Computed values

| crystal | symmetry | case | functional | result |
|---|---|---|---|---|
| WMoN2 | Imm2 | -1.6% biaxial strain in the (010) plane | r2SCAN | density of states within about 0.2 eV of the Fermi level 0.422 states/eV per atom; energy relative to the unstrained cell 10.15 meV/atom; mean in-plane stress, positive in tension -9.992 GPa |
| La8S | P-62m, hexagonal | - | LDA | density of states within about 0.2 eV of the Fermi level 1.254 states/eV per atom |